r²SCAN+rVV10 run on ThFe2Si2 in I4/mmm finished: formation energy from the elements = -0.6 eV atom⁻¹
hybrid HSE06, at 300 K with vibrations run on Pb3GeO8 in Immm finished: quasi-harmonic atomic volume at 300 K (HSE06) = 12.78 Å³/atom
Boltzmann equation in the hybrid HSE06 run on ScMo2O6 in P21 finished: relative coherence contribution to the lattice thermal conductivity at 300 K (HSE06) = 6.57 %, HSE06 average phonon linewidth-to-frequency ratio at 300 K = 1.9 %
DFT-r2SCAN run on Hf2Ni2Si3 in C2/m, (20-1) surface, no spin finished: specific surface energy = 1.7 J m-2
DFT-r2SCAN run on orthorhombic Ca2Ge finished: bulk modulus B = 38 GPa
r²SCAN, harmonic run on BaSbTe3 in P212121 finished: lowest Γ-point optical phonon frequency (r2SCAN, negative if imaginary) = 20 cm^-1, r2SCAN frequency of the highest-lying Γ phonon before the LO-TO correction = 160 cm^-1, lowest r2SCAN vibrational frequency among modes that double the unit cell (negative for an imaginary mode) = -18 cm^-1, wavenumber of the largest imaginary mode at the r²SCAN level (written as negative, 0 if absent) = -18 cm^-1, maximum phonon frequency (r2SCAN) = 165 cm^-1
PBEsol, for the best-conducting or the mean polarisation run on ZrMo3N4 in Pm-3m, wavelength: 633, thickness: 10 (remark: above a zero of ε1 at 4.24 eV that is too damped to count) finished: energy of the first plasmon for the polarisation of highest conductivity or averaged over polarisations = 17.16 eV
DFT-r2SCAN run on BaSn2P2(0001) surface in R-3m finished: ionization potential (IP) = 4.1 eV